compound  system  method  remark  ⁷¹Ga C_Q [MHz]
underdense amorphous InGaZnO4 of density 5.53 g/cm³  Ga atom (bonded to 4 O; 3.60 Å from the defect) at interstitial H (charge +1; as a hydroxyl; nearest metals Zn at 2.5 Å, Zn at 2.5 Å, In at 2.8 Å, Zn at 3.4 Å and In at 3.5 Å)  LAK on r²SCAN geometries  such values missed their lab check; a learned potential made the glass  -22.2